| formula | case | functional | remark | core-level Si 2p binding-energy shift (relative to the same atom without the defect) [eV] |
|---|---|---|---|---|
| nitrided SiO2 on the polar faces of 4H-SiC | Si atom (bonded to 3 O at 1.60 to 1.62 Å and 1 N at 1.86 Å; 2.4 Å from the defect's centre; 2.6 Å into the amorphous SiO2 from the interface at the Si face (0001) of 4H-SiC) at interstitial H (charge +1; 1.4 Å into the amorphous SiO2 from the interface at the Si face (0001) of 4H-SiC) in a stack | HSE06 ΔSCF | atoms' shifts narrowly missed their lab check; one small model of the interface; the frozen core made Si's shifts 12% too large in test molecules | 1.15 |